First-principles data

Calculations on the aqueous Ga(OH)2(H2O)-AsH2 + H3PO4 reaction (Ga–As cleavage, GaAs cluster model) (no further explicit waters, etchant at 1 mol/L, a path on which the metal first binds the new group) with ωB97M-V/SMD//B3LYP-D4 (remark: this method missed its lab check; the change with temperature is unreliable; the metal has fewer neighbors than in many solids, so may react far more easily than its film; the metal may hold too few waters; ωB97M-V's barriers on metals are below measured ones) yield a Gibbs energy barrier at 80 °C (largest rise from the reactants or any minimum reached first) of 74.6 kJ/mol, a log10 of the Eyring rate per bond in s⁻¹ (80 °C, 1 mol/L of etchant) of 1.8, a Gibbs energy barrier at 160 °C (largest rise from the reactants or any minimum reached first) of 75.1 kJ/mol and a log10 of the Eyring rate per bond in s⁻¹ (160 °C, 1 mol/L of etchant) of 3.9.
Calculations on perovskite SrTiO3 with 2 N for O and 1 O vacancy in 4 formula units (lowest arrangement found, stress-free, space group P1, pseudocubic axes a ≤ b ≤ c, single domain at 0 K and fixed strain) with r2SCAN+rVV10 with PBEsol's Born charges and ε∞ (remark: this method missed its lab check; the cell is polar, so this may be a frozen ferroelectric's response; omits the quantum motion that keeps real SrTiO3 non-polar) yield a lowest principal static permittivity of 56.7, a middle principal static permittivity of 63.5 and a highest principal static permittivity of 81.9.